Computed values

[HISS] LaTl5S4 (space group C2/m), (100) surface, 16.6 Å film (remark: doubtful: it includes the strain energy of another functional's geometry): surface energy σ = 0.06 J m-2